First-principles data

formula  symmetry  case  functional  result
Sc5ZrSb6  C2/m  -  PET-MAD-S 1.6 (machine-learned potential)  shear modulus (Hill average) 38.94 GPa; Young's modulus (Hill average) 98.57 GPa; Poisson's ratio (Hill average) 0.266; longitudinal speed of sound in a polycrystal 4.635 km/s; transverse speed of sound in a polycrystal 2.618 km/s; elastic Debye temperature 294.6 K
Au3CuSn4  P-3m1  point defect Bi_Sn (site 1 of 4), substitution level 1/24  r2SCAN  lattice constant a 4.320 Å; lattice constant c 21.74 Å; mean distance from the doped site to its 6 nearest neighbours 2.891 Å; change in volume per atom 0.634 %